Calculated properties

| formula | symmetry | system | theory | remark | result |
|---|---|---|---|---|---|
| MgS | P63mc | lithium-on-magnesium substitution (LiMg) (site 4 of 4), sublattice concentration 1/24 | r2SCAN | doubtful | net spin magnetic moment per cell 0.999 μB |
| HgMg3Zn2S4Se2 | Cm | - | r2SCAN | - | ΔH_f -1.13 eV per atom |
| PdS2 | - | neutral vacant palladium site (VPd) in a sheet, periodic cell with 24 atoms | PBEsol | - | workfunction 5.49 eV |
| TiSiGe | P2/c | (001) surface, 6.3 Å film | PBEsol | - | mean nearest-neighbour (NN) spacing 2.458 Å; slab thickness between the outermost nuclei 6.104 Å; minimum nearest-neighbour distance 2.347 Å |
| CsKAgBiI5Br | Imm2 | - | PBEsol | - | density 4.881 g/cc; mean nearest-neighbour (NN) spacing 3.118 Å; lattice constant a 8.400 Å; length of lattice vector b 8.439 Å; lattice parameter c 11.55 Å; mean Br–neighbor distance (2 nearest neighbors) 2.805 Å |
| BaSeS | Cc | - | PET-OMat-S (machine-learned potential) | without LO-TO splitting | highest-frequency Γ mode without LO–TO splitting 346 1/cm |
| Mg6P2SbAs | C2/m | - | PBEsol | - | volume 23.4 Å³ per atom |
| VWSi4(100) surface | Cmmm | t_film = 11.2 Å | r2SCAN | - | mean nearest-neighbour (NN) spacing 2.524 Å; slab thickness between the outermost nuclei 9.097 Å; minimum nearest-neighbour distance 2.455 Å |